Within DD-r²SCANH, Rb3PSe4 in I-43m is found to have a computed band-gap energy of 3.9 eV. ScSb3Se3Te3 in Pm was studied in BEEF-vdW, where its atomic volume equals 32 Å³/atom.